Computed values

Crystal & Space group & Functional & Result \\
\hline
CsHfF5 & C2/m & r²SCAN & volumetric mass density 5.30 g/cm³; energy above the lowest-energy combination of other phases 76 meV per atom \\
Na$_{7}$Pd$_{4}$As (sodium palladium arsenide) & P4/mmm, #123 & r²SCAN & fraction of incident solar radiation absorbed by a flat surface 31 %; −ε$_{1}$/ε$_{2}$ at 633 nm 1.32; 633 nm reflectivity 68 %; T$_{vis}$ (daylight, 10 nm thick film) 56 %; reflectivity difference ΔR between polarisations at λ = 633 nm 4 points; median-to-maximum ratio of the plasma frequencies along the three principal axes 1 \\